r2SCAN+rVV10 run on C11H18N2O2 [P-1] finished: elastic constant (C24) = -2.1 GPa, elastic constant (C25) = -2.6 GPa, elastic constant (C26) = 4.8 GPa, elastic constant (C34) = -1.7 GPa, elastic constant (C35) = -0.5 GPa, elastic constant (C36) = -1.3 GPa
r²SCAN run on rhombohedral KIrF6 (potassium hexafluoroiridate(V)) [R-3, #148] finished: elastic constant (C11) = 37.4 GPa, elastic constant (C12) = 15.5 GPa, elastic constant (C13) = 8.9 GPa, elastic constant (C33) = 39.5 GPa, elastic constant (C44) = 7.2 GPa, elastic constant (C14) = 0.4 GPa
r²SCAN run on monoclinic LaY5Se6 [C2/m, #12] finished: elastic constant (C11) = 127 GPa, elastic constant (C12) = 48.0 GPa, elastic constant (C13) = 71.0 GPa, elastic constant (C22) = 128 GPa, elastic constant (C23) = 71.0 GPa, elastic constant (C33) = 103 GPa
r²SCAN run on cubic La4MgRh [F-43m, #216] finished: elastic constant (C11) = 61.2 GPa, elastic constant (C12) = 34.2 GPa, elastic constant (C44) = 19.8 GPa